First-principles data

## aluminum nitride (AlN) [P6_3mc], gallium–vacancy pair moving on the aluminum sublattice, wurtzite, q=-3
DFT-HSE06 results
migration barrier (within the (0 0 1) plane): 2.22 eV
top of the highest hop in which the guest moves: 1.99 eV